orthorhombic Sc6Ni5Sn (space group No. 65) by DFT (r2SCAN) → first-neighbor distance r(Sc–Ni) 2.69 Å, first-neighbor distance r(Sc–Sn) 2.87 Å
BaAu2InSn (space group I-4m2) by DFT (r2SCAN) → shortest Au–Au distance 2.82 Å, first-neighbor distance r(Au–In) 2.83 Å, first-neighbor distance r(Au–Sn) 2.83 Å, first-neighbor distance r(Ba–Au) 3.60 Å
orthorhombic TlCdAlF6 (space group No. 74) by DFT (r2SCAN) → first-neighbor distance r(Al–F) 1.80 Å, first-neighbor distance r(Cd–F) 2.17 Å, first-neighbor distance r(Tl–F) 2.83 Å
cubic CsUO3 (space group No. 221) by r2SCAN+U → first-neighbor distance r(U–O) 2.20 Å, first-neighbor distance r(Cs–O) 3.10 Å
triclinic RhTi5S10 (space group No. 2) by DFT (r2SCAN) → first-neighbor distance r(Ti–S) 2.38 Å, first-neighbor distance r(Rh–S) 2.41 Å
Tl2AcNp3O12 (space group R-3m) by DFT (r2SCAN) → first-neighbor distance r(Np–O) 1.86 Å, first-neighbor distance r(Tl–O) 2.67 Å, first-neighbor distance r(Ac–O) 2.77 Å
RbNa2VCl6 (space group R3) by r2SCAN+U+rVV10 → first-neighbor distance r(V–Cl) 2.41 Å, first-neighbor distance r(Na–Cl) 2.69 Å, first-neighbor distance r(Rb–Cl) 3.08 Å
Y2Co5Si4 (space group Fmmm) by DFT (r2SCAN) → first-neighbor distance r(Co–Si) 2.20 Å, first-neighbor distance r(Y–Si) 3.00 Å
YMgIn (space group P63/mmc) by DFT (r2SCAN) → first-neighbor distance r(Mg–In) 2.83 Å, first-neighbor distance r(Y–Mg) 3.36 Å
Ca4MgF10 (space group I4/m) by DFT (r2SCAN) → first-neighbor distance r(Mg–F) 2.22 Å, first-neighbor distance r(Ca–F) 2.32 Å
trigonal Ba3Ca2Mg2Au4 (space group No. 164) by DFT (r2SCAN) → first-neighbor distance r(Mg–Au) 2.79 Å, first-neighbor distance r(Ca–Au) 2.96 Å, first-neighbor distance r(Ba–Au) 3.44 Å
SrRhIrSi2 (space group I-4m2) by DFT (r2SCAN) → first-neighbor distance r(Ir–Si) 2.39 Å, first-neighbor distance r(Rh–Si) 2.39 Å, first-neighbor distance r(Sr–Si) 3.24 Å
KAuI3 (space group P21/c) by r2SCAN+rVV10 → first-neighbor distance r(Au–I) 2.61 Å, first-neighbor distance r(K–I) 3.59 Å
trigonal N2H4·H2O (space group No. 152) by r2SCAN+rVV10 → first-neighbor distance r(O–H) 1.00 Å, first-neighbor distance r(N–H) 1.02 Å
tetragonal Y4AsTe3 (space group No. 139) by r2SCAN+rVV10 → first-neighbor distance r(Y–As) 2.78 Å, first-neighbor distance r(Y–Te) 3.03 Å
tetragonal Sc2Ti2GeSi (space group No. 99) by DFT (r2SCAN) → first-neighbor distance r(Ti–Si) 2.69 Å, first-neighbor distance r(Ti–Ge) 2.74 Å, first-neighbor distance r(Sc–Ge) 2.83 Å, first-neighbor distance r(Sc–Si) 2.83 Å